Computed values

We ran r2SCAN on the Mo-Ni-Al compound MoNi$_{14}$Al in P4/mmm and found that its nearest-neighbour spacing d(Ni–Ni) is 2.46 Å, its minimum Mo–Ni interatomic distance is 2.49 Å and its minimum Ni–Al interatomic distance is 2.49 Å.
When VPdAu2 in P21/m is calculated with r2SCAN, the minimum V–Pd interatomic distance is 2.69 Å, the minimum V–Au interatomic distance is 2.73 Å and the minimum Pd–Au interatomic distance is 2.79 Å.
When GdIrCu in Imma is calculated with r2SCAN, the nearest-neighbour spacing d(Cu–Cu) is 2.48 Å, the minimum Ir–Cu interatomic distance is 2.64 Å and the minimum Gd–Ir interatomic distance is 2.99 Å.
When the Y-V-Fe compound YV$_4$Fe$_8$ in I4/mmm is calculated with r2SCAN, the nearest-neighbour spacing d(Fe–Fe) is 2.37 Å, the nearest-neighbour spacing d(V–V) is 2.44 Å and the minimum Y–Fe interatomic distance is 3.08 Å.
We ran r2SCAN+U on ytterbium uranium tantalum oxide (Yb$_2$UTaO$_6$) in C2/m and found that its minimum Ta–O interatomic distance is 2.02 Å, its minimum U–O interatomic distance is 2.24 Å and its minimum Yb–O interatomic distance is 2.33 Å.
We ran r2SCAN on barium uranium sulfide (BaU$_2$S$_5$) in P2$_1$/c and found that its minimum U–S interatomic distance is 2.70 Å and its minimum Ba–S interatomic distance is 3.11 Å.
We ran r2SCAN on the La-Ag compound La$_5$Ag$_2$ in C2/c and found that its minimum La–Ag interatomic distance is 3.03 Å.
We ran r2SCAN+U on magnesium manganese niobium oxide (MgMn$_6$Nb$_4$O$_{18}$) in P3 and found that its minimum Mn–O interatomic distance is 1.84 Å, its minimum Nb–O interatomic distance is 1.85 Å and its minimum Mg–O interatomic distance is 2.01 Å.
When KNa2MnCl6 in P1 is calculated with r2SCAN+U+rVV10, the minimum Mn–Cl interatomic distance is 2.32 Å, the minimum Na–Cl interatomic distance is 2.63 Å and the minimum K–Cl interatomic distance is 2.93 Å.
We ran r2SCAN on CeCdAsN in P4/nmm and found that its minimum Ce–N interatomic distance is 2.32 Å and its minimum Cd–As interatomic distance is 2.76 Å.
When lead titanium sulfide (PbTiS$_3$) in Pnma is calculated with r2SCAN, the minimum Ti–S interatomic distance is 2.39 Å and the minimum Pb–S interatomic distance is 2.73 Å.
We ran r2SCAN+rVV10 on Cu3AlTe4 in I-42m and found that its minimum Cu–Te interatomic distance is 2.53 Å and its minimum Al–Te interatomic distance is 2.63 Å.
When LiY(CO$_3$)$_2$ in C2/c is calculated with r2SCAN, the minimum C–O interatomic distance is 1.27 Å, the minimum Li–O interatomic distance is 1.85 Å and the minimum Y–O interatomic distance is 2.36 Å.
When WHBr6 in P-1 is calculated with r2SCAN+U+rVV10, the minimum H–Br interatomic distance is 1.71 Å and the minimum W–Br interatomic distance is 2.46 Å.
We ran r2SCAN on the Y-Cr-Pd compound Y$_3$CrPd$_{12}$ in P4/mmm and found that its minimum Cr–Pd interatomic distance is 2.75 Å, its nearest-neighbour spacing d(Pd–Pd) is 2.75 Å and its minimum Y–Pd interatomic distance is 2.87 Å.
We ran r2SCAN+rVV10 on the Ba-Rh-Bi compound Ba$_3$Rh$_2$Bi$_4$ in C2/m and found that its minimum Rh–Bi interatomic distance is 2.68 Å, its minimum Ba–Rh interatomic distance is 3.31 Å and its minimum Ba–Bi interatomic distance is 3.54 Å.
When rubidium europium bismuth antimonide (Rb$_2$Eu$_2$BiSb) in P4mm is calculated with r2SCAN+rVV10, the minimum Eu–Sb interatomic distance is 3.26 Å, the minimum Eu–Bi interatomic distance is 3.31 Å, the minimum Rb–Bi interatomic distance is 3.68 Å and the minimum Rb–Sb interatomic distance is 3.69 Å.
We ran r2SCAN on the Ag-Zn-Sn compound Ag$_{14}$ZnSn in Amm2 and found that its nearest-neighbour spacing d(Ag–Ag) is 2.87 Å, its minimum Ag–Zn interatomic distance is 2.89 Å and its minimum Ag–Sn interatomic distance is 2.91 Å.
When Li2CuRhF8 in Cmmm is calculated with r2SCAN+U, the minimum Cu–F interatomic distance is 1.85 Å, the minimum Rh–F interatomic distance is 1.89 Å and the minimum Li–F interatomic distance is 1.94 Å.
We ran r2SCAN+rVV10 on cesium barium mercury chloride (Cs$_3$BaHg$_2$Cl$_9$) in P-3m1 and found that its minimum Hg–Cl interatomic distance is 2.62 Å, its minimum Ba–Cl interatomic distance is 2.95 Å and its minimum Cs–Cl interatomic distance is 3.63 Å.
We ran r2SCAN on the Ca-Pd-Ga compound Ca$_2$PdGa$_5$ in Cmcm and found that its minimum Pd–Ga interatomic distance is 2.47 Å, its nearest-neighbour spacing d(Ga–Ga) is 2.56 Å and its minimum Ca–Ga interatomic distance is 3.06 Å.
We ran r2SCAN on the Ca-Fe-Al compound CaFeAl$_9$ in P6$_3$/mmc and found that its minimum Fe–Al interatomic distance is 2.43 Å and its minimum Ca–Al interatomic distance is 3.26 Å.
We ran r2SCAN on PdCm$_2$O$_4$ in Cmce and found that its minimum Pd–O interatomic distance is 2.05 Å and its shortest Cm–O bond length is 2.28 Å.
When Al(NO$_3$)$_3$·6H$_2$O in C2/c is calculated with r2SCAN+rVV10, the minimum H–O interatomic distance is 0.98 Å, the minimum N–O interatomic distance is 1.24 Å and the minimum Al–O interatomic distance is 1.87 Å.
When Y$_3$Mg$_3$RhPtCu in P-6 is calculated with r2SCAN, the minimum Mg–Cu interatomic distance is 2.68 Å, the minimum Mg–Pt interatomic distance is 2.86 Å, the minimum Mg–Rh interatomic distance is 2.87 Å and the minimum Y–Rh interatomic distance is 2.95 Å.
When the Zr-V-Mo compound ZrVMo in Imma is calculated with r2SCAN, the nearest-neighbour spacing d(Mo–Mo) is 2.61 Å, the minimum V–Mo interatomic distance is 2.64 Å and the minimum Zr–V interatomic distance is 3.08 Å.
We ran r2SCAN on Eu$_3$SbO$_7$ in Cmcm and found that its minimum Sb–O interatomic distance is 1.98 Å and its minimum Eu–O interatomic distance is 2.24 Å.
When the Hf-Co-Ni-Ga compound Hf$_3$Co$_2$NiGa$_3$ in P-62m is calculated with r2SCAN, the minimum Ni–Ga interatomic distance is 2.45 Å, the minimum Co–Ga interatomic distance is 2.59 Å and the minimum Hf–Co interatomic distance is 2.67 Å.
When the La-Rh-Pt compound La$_5$Rh$_2$Pt$_2$ in Cmce is calculated with r2SCAN, the nearest-neighbour spacing d(Rh–Rh) is 2.91 Å, the minimum La–Rh interatomic distance is 3.02 Å and the minimum La–Pt interatomic distance is 3.06 Å.
We ran r2SCAN+U+rVV10 on sodium indium vanadium chloride (NaIn$_2$VCl$_6$) in Pnnm and found that its minimum V–Cl interatomic distance is 2.37 Å, its minimum Na–Cl interatomic distance is 2.66 Å and its minimum In–Cl interatomic distance is 3.21 Å.
When thallium metaphosphate (TlPO$_3$) in P-42$_1$c is calculated with r2SCAN, the minimum P–O interatomic distance is 1.49 Å and the minimum Tl–O interatomic distance is 2.67 Å.
When strontium indium plutonium bromide (SrInPuBr$_6$) in P-31c is calculated with r2SCAN+U, the minimum Pu–Br interatomic distance is 2.89 Å, the minimum Sr–Br interatomic distance is 3.05 Å and the minimum In–Br interatomic distance is 3.32 Å.